DFT results

CuPt (P4/mmm) / EAM (force field) (remark: doubtful: the cell and its end members may not have kept one structure) / ΔE_mix vs. Fm-3m Cu and Fm-3m Pt -207.9 meV per atom
Cu3Pt (Pm-3m) / RPBE / ΔE_mix vs. Fm-3m Cu and Fm-3m Pt -133.7 meV per atom